Simulation summary

## LiCaTaS₄ (Pnma)
r²SCAN results
computed bandgap energy: 2.84 eV

## KLiHgS₂ (P3m1)
G0W0 with spin-orbit coupling results
computed bandgap energy: 2.09 eV

## MgReN3 (Cc)
r²SCAN results
average volume per atom: 18.0 Å³/atom

## BaSrTh₂N₄ (P6₃/mmc)
r2SCAN+rVV10 results
average volume per atom: 18.8 Å³/atom